crystal & symmetry & functional & remark & energy of formation [eV per atom] \\
\hline
Cs2Pb2Cl3I3 & Pmmm & r2SCAN+SOC & doubtful: it includes the strain energy of another functional's geometry & -1.47 \\
PbSn4Se5 & I4/mmm, No. 139 & SevenNet-l3i5 (machine-learned potential) & - & -0.46 \\
Cs2Pd2PtS4 & Fmmm, No. 69 & DFT (PBEsol) & - & -0.80 \\
Na3PN2O6 & Imm2, No. 44 & DFT (PBEsol) & - & -1.22 \\